Calculated properties

Q: What does PBEsol ΔSCF on r2SCAN+rVV10 geometries give for an S atom (bonded to 2 H, and to 2 W of the surface) of intact adsorbed H2S on clean W(110) (θ = 0.88 nm⁻²) (remark: its lab check passed, but had no case like this; at best metastable, as a reacted form is lower)?
A: The S 2p3/2 BE (vs. EF, one-point calibration to experiment) is 164.26 eV.

Q: What does PBEsol ΔSCF on r2SCAN+rVV10 geometries give for an S atom (in F3S, which has no bond to the surface; bonded to 3 F) of reacted SF6 (split into F3S (with no bond to the surface) and 3 × F (on Al)) on bare Al(111) (coverage 0.91 per nm²) (remark: its lab check passed, but had no case like this; other products may be lower; a charge-transfer final state, so the main line may lie higher)?
A: The S 2p3/2 BE (vs. EF, one-point calibration to experiment) is 166.42 eV.

Q: What does HSE06 ΔSCF on r2SCAN+rVV10 geometries give for an S atom (in COS; bonded to C, and to Hf of the surface) of reacted COS (turned into CHO2S (with OH from the slab, on Hf)) on hydroxylated (-111) surface of monoclinic HfO₂ with 2.3 terminal and 2.3 bridging OH groups per nm² (θ = 0.76 nm⁻²) (remark: its lab check passed, but had no case like this; other products may be lower)?
A: The binding energy Eb of the sulfur 2p3/2 level with respect to the vacuum level of the surface without adsorbates (calibrated to one measured line) is 167.44 eV.

Task: estimate the r2SCAN ΔSCF on r2SCAN+rVV10 geometries result for an S atom (in SH; bonded to H, and to Ga of the surface; accepting an H bond from O) of the adsorbed product of the step OH* + H2S → SH* + H2O on OH-terminated β-Ga₂O₃(010) with 5.8 terminal and 5.8 bridging hydroxyls per nm² (θ = 0.73 nm⁻²) (remark: its lab check passed, but had no case like this; the product may have lower forms).
Answer: binding energy Eb of the sulfur 2p3/2 level with respect to the vacuum level of the surface without adsorbates (calibrated to one measured line) 167.26 eV

Q: What does PBEsol ΔSCF on r2SCAN+rVV10 geometries give for a surface S atom (bonded to H and Ge, and to Zn of the adsorbate; 0.2 Å below the adsorbate-free surface's top heavy atom) beside the adsorbed product of the step S-H* + ZnEt2 → S-ZnEt* + C2H6 on Ge(100)-(2×1) with every dimer capped by one SH and one H, the SH groups aligned on one side of the row (θ = 0.78 nm⁻²) (remark: its lab check passed, but had no case like this; the product may have lower forms)?
A: The binding energy Eb of the sulfur 2p3/2 level with respect to the vacuum level of the surface without adsorbates (calibrated to one measured line) is 167.61 eV.

Task: estimate the r2SCAN ΔSCF on r2SCAN+rVV10 geometries result for an S atom (bonded to H and C, and to Ga of the surface) of intact adsorbed EtSH on clean In₀.₅Ga₀.₅As(110) surface (θ = 0.69 nm⁻²) (remark: its lab check passed, but had no case like this; the alloy is an ordered stand-in).
Answer: binding energy Eb of the sulfur 2p3/2 level with respect to the vacuum level of the surface without adsorbates (calibrated to one measured line) 168.47 eV

Task: estimate the PBEsol ΔSCF on r2SCAN+rVV10 geometries result for a surface S atom (bonded to H and Zn; accepting an H bond from O, donating an H bond to S; 0.1 Å above the adsorbate-free surface's top heavy atom) beside reacted O3 (split into HO2 (with H from the slab, on S) and HOS (with SH from the slab, on Zn)) on zinc-blende ZnS(110) with a monolayer of H₂S (one per top-layer Zn) that is one-third dissociated to SH and H (θ = 0.82 nm⁻²) (remark: its lab check passed, but had no case like this; the surface is metastable, as it has a lower form; other products may be lower).
Answer: binding energy Eb of the sulfur 2p3/2 level with respect to the vacuum level of the surface without adsorbates (calibrated to one measured line) 166.45 eV and sulfur 2p3/2 core-electron binding energy shift (ΔCEBE) from the same level in the substrate -0.03 eV

Q: What does PBEsol ΔSCF on HSE06 geometries give for an added S atom (bonded to 2 Al at 2.21 to 2.43 Å and 2 In at 2.46 to 2.47 Å; 0.3 Å into the amorphous Al2O3 from the interface) at an O vacancy with added S (charge 0; 0.3 Å into the amorphous Al2O3 from the interface) in a stack of a-Al₂O₃ on a-InGaZnO₄ (remark: atoms' shifts narrowly missed their lab check; one small model of the interface; includes a wider rearrangement of the stack)?
A: The core-level S 2p3/2 binding energy (on a scale that puts the mean O 1s line of the amorphous Al2O3 at 531 eV, calibrated to one measured line of each element) is 161.94 eV.

Task: estimate the r2SCAN ΔSCF on r2SCAN+rVV10 geometries result for an S atom (bonded to H and C, and to Ti of the surface) of intact adsorbed MeSH on hydroxylated anatase TiO₂ (001) facet with 4.7 singly coordinated OH groups per nm² (θ = 0.78 nm⁻²) (remark: its lab check passed, but had no case like this; the real surface's full reconstruction is left out).
Answer: binding energy Eb of the sulfur 2p3/2 level with respect to the vacuum level of the surface without adsorbates (calibrated to one measured line) 169.23 eV